Calculated properties

Ta3V4Sn (space group P4/mmm) / r²SCAN / log moment slope with log volume 2.17 / hydrostatic bulk modulus 170 GPa
Ti2FeCoPt2Al2 (space group P-4m2) / r²SCAN / log moment slope with log volume 1.31 / hydrostatic bulk modulus 183 GPa